First-principles data

formula	symmetry	system	functional	remark	result
GaAs	-	yttrium replacing gallium, in the q = 0 charge state	r²SCAN	such values missed their lab check; one k-point can split like atoms by about 0.3 eV	initial-state As 3d binding-energy shift from the perfect crystal (mean over 4 atoms 2.7 Å from the defect's centre) -0.51 eV; initial-state As 3d binding-energy shift from the perfect crystal (mean over 4 atoms 4.7 Å from the defect's centre) 0.03 eV
cubic BAs	F4̄3m, no. 216	titanium replacing boron, in the q = +1 charge state	r²SCAN	such values missed their lab check	initial-state As 3d binding-energy shift from the perfect crystal (mean over 3 atoms 2.3 Å from the defect's centre) 0.13 eV; initial-state As 3d binding-energy shift from the perfect crystal (one atom 2.8 Å from the defect's centre) -0.04 eV; initial-state As 3d binding-energy shift from the perfect crystal (mean over 3 atoms 3.2 Å from the defect's centre) 0.62 eV; initial-state As 3d binding-energy shift from the perfect crystal (mean over 2 atoms 4.7 Å from the defect's centre) 0.44 eV
AlAs	-	arsenic vacancy, in the q = -1 charge state	r²SCAN	such values missed their lab check	initial-state As 3d binding-energy shift from the perfect crystal (mean over 4 atoms 3.7 Å from the defect's centre) -0.20 eV; initial-state As 3d binding-energy shift from the perfect crystal (mean over 8 atoms 4.0 Å from the defect's centre) -0.38 eV